Simulation summary

According to r²SCAN + spin-orbit coupling, CsRbMoO4 (P21/m) has a r2SCAN band gap with spin-orbit coupling of 5.03 eV.

According to r²SCAN, Y8Si3PS4 (R-3m) (remark: metallic, and in good metals electrons carry most of the heat) has a ratio of bulk modulus to shear modulus of 1.46, a speed of sound (longitudinal) of 5.94 km/s, a shear sound velocity of 3.55 km/s, an average sound speed v_avg of 3.93 km/s, a θD of 411 K and a κL,min of 0.89 W/(m K).

At the r²SCAN+U level, NaTl₂V₃F₁₂ (#166) shows an effective valence band density of states (300 K) of 2.5e+20 cm⁻³, an energy separation to the next valence band of the same spin of 0.23 eV and an energy separation between the spin-up and spin-down valence-band maxima of 2.69 eV.

According to r²SCAN+U, CaMg₃₀TiO₃₂ (#123) has a Ca-site Vzz of -1.47 ×10²¹ V/m², an asymmetry parameter of the electric field gradient at Ca of 0.11, an absolute value of the nuclear quadrupole coupling constant of calcium of 1.45 MHz, a highest Ca NQR frequency of 0.309 MHz, a Ti-site Vzz of 5.23 ×10²¹ V/m² and an asymmetry parameter of the electric field gradient at Ti of 0.54.

According to r²SCAN+rVV10, K3NbSe4 (Pnma) has an average K Bader charge of 0.82 e, an average Nb Bader charge of 1.69 e and an average Se Bader charge of -1.04 e.

At the r²SCAN level, TiPd₈Zn₂ (#71) shows a L* value of 83, an a* value of 1, a CIELAB b* of -2 and a CIE 1976 a,b chroma of 2.

According to HSE, Fe₅Ti₃O₁₂ (#1) has a computed bandgap of 1.54 eV.

According to r²SCAN, FeNiAs₆ (#12) has a number of electrons in occupied 4p states per As atom of 3.4 and an arsenic 4p band centre (filled states only, Fermi level at zero) of -3.73 eV.

At the r²SCAN level, Sr₃Mo₂N₆ (#44) shows an elastic stiffness constant C11 of 193 GPa, an elastic stiffness constant C12 of 59.6 GPa, an elastic stiffness constant C13 of 75.7 GPa, an elastic stiffness constant C22 of 186 GPa, an elastic stiffness constant C23 of 68.4 GPa and an elastic stiffness constant C33 of 50.2 GPa.

At the r²SCAN+rVV10 level, C3H14FGe2InN2O7 (P-1) shows a valence band DOS mass of 13 m0, an effective valence band density of states (300 K) of 1.2e+21 cm⁻³ and an energy separation between the two highest valence bands of 0.02 eV.

According to r²SCAN, Nb7Zn6 (R-3m) has a DOS at EF of 0.39 per eV per atom.

According to HSE, Hf₄SnTe₅ (#12) has a computed bandgap of 0.00 eV.

According to r²SCAN+U, Rb₂TlV₂F₇ (#139) has an electron density-of-states effective mass of 2.5 m0, a NC (300 K) of 9.8e+19 cm⁻³, a separation between the lowest conduction band and the next one of the same spin of 0.00 eV and an energy separation to the next valence band of the same spin of 0.00 eV.

At the r²SCAN level, ordered Mg₀.₅Cd₀.₅O (#160) shows an electron band mass of 0.26 m0.

At the r²SCAN level, MnFeRuAl (#216) shows an elastic stiffness constant C11 of 195 GPa, an elastic stiffness constant C12 of 133 GPa and an elastic stiffness constant C44 of 135 GPa.

At the r²SCAN+rVV10 level, Sr2GaBiP (P21/m) shows an imaginary dielectric function ε2 (interband only) at 3 eV of 10 and an imaginary dielectric function ε2 (interband only) at 5 eV of 8.2.

At the r²SCAN level, spinel disodium molybdate shows a Na-site Vzz of 1.01 ×10²¹ V/m², an asymmetry parameter of the electric field gradient at Na of 0.00, an absolute value of the nuclear quadrupole coupling constant of sodium of 2.53 MHz, a highest Na NQR frequency of 1.27 MHz, a Mo-site Vzz of 0.00 ×10²¹ V/m² and an O-site Vzz of 2.55 ×10²¹ V/m².

At the r²SCAN+rVV10 level, CrTiTe₄ (#10) shows a Cr 3d projected DOS at the Fermi level (states/eV per Cr atom) of 0.22, a Ti 3d projected DOS at the Fermi level (states/eV per Ti atom) of 0.39, a Te 5s projected DOS at the Fermi level (states/eV per Te atom) of 0.005 and a Te 5p projected DOS at the Fermi level (states/eV per Te atom) of 0.34.

According to r²SCAN, Mg₅Hf (#123) has a computed bandgap of 0.00 eV.

At the r²SCAN level, LaPd₄In₃ (#166) shows a nearest-neighbour bond length d(Pd–In) of 2.70 Å and a nearest-neighbour bond length d(La–Pd) of 3.18 Å.

According to r²SCAN shifted to the HSE06 gap, Na₃AgPu₂S₆ (#12) has a computed absorption edge offset above Eg of 0.24 eV, a threshold energy for direct absorption of 10 per micrometer of 1.45 eV, a linear absorption coefficient (direct transitions, 589 nm) of 18 per μm and a theoretical maximum power conversion efficiency of a 0.5 μm thick solar cell from direct absorption of 26.1 %.

At the r²SCAN+rVV10 level, CsPuGeS₄ (#2) shows a Pu spin moment magnitude (with SOC) of 4.59 Bohr magnetons and a total spin moment (SOC included) of 4.85 μB per formula unit.

According to r²SCAN+U, scandium chromite (#198) has a distance to the convex hull of 87 meV per atom and a mass per unit volume of 4.46 g cm⁻³.

At the r²SCAN level, Sc₃Ir₇Si₄ (#12) shows a DOS at EF of 0.31 per eV per atom.

According to r²SCAN, Sc2Ni4GaSi3 (P-4m2) has an E_f of -0.75 eV per atom.

At the r²SCAN+rVV10 level, Ba₅O₄ (#87) shows a rigidity modulus of 29.8 GPa, a Young's modulus E of 75.0 GPa, a transverse contraction ratio of 0.26, a mass per unit volume of 5.80 g cm⁻³, a K of 52.0 GPa and a universal anisotropy index (5G_V/GR + KV/KR − 6) of 0.02.

At the r²SCAN+rVV10 level, ThCl4 (I41/amd) shows a Th-site Vzz of 17.8 ×10²¹ V/m², an asymmetry parameter of the electric field gradient at Th of 0.00, an absolute value of the nuclear quadrupole coupling constant of thorium of 1341 MHz, a highest Th NQR frequency of 402 MHz, a Cl-site Vzz of 5.50 ×10²¹ V/m² and an asymmetry parameter of the electric field gradient at Cl of 0.17.

According to r²SCAN, V₂Mn₄Al₃ (#164) has a net magnetic moment μ of 0.00 μB/atom.

At the r²SCAN level, YScPd2Al4 (Amm2) shows a number of electrons in occupied 4d states per Y atom of 2.2, an yttrium 4d band centre (filled states only, Fermi level at zero) of -2.36 eV, a number of electrons in occupied 3d states per Sc atom of 1.7, a scandium 3d band centre (filled states only, Fermi level at zero) of -1.74 eV, a number of electrons in occupied 4d states per Pd atom of 9.3 and a palladium 4d band centre (filled states only, Fermi level at zero) of -4.00 eV.

According to r²SCAN+U, Ni₂O(SO₄) (#141) has a ratio of bulk modulus to shear modulus of 2.20, a speed of sound (longitudinal) of 7.23 km/s, a shear sound velocity of 3.85 km/s, an average sound speed v_avg of 4.30 km/s, a θD of 577 K and a κL,min of 1.7 W/(m K).

At the r²SCAN level, Ta₂V₃Ru (#166) shows a Ta 5d projected DOS at the Fermi level (states/eV per Ta atom) of 0.45, a V 3d projected DOS at the Fermi level (states/eV per V atom) of 0.83 and a Ru 4d projected DOS at the Fermi level (states/eV per Ru atom) of 0.40.

At the r²SCAN level, Ba2EuSbO6 (Fm-3m) shows a Eu magnetic moment of 5.90 Bohr magnetons.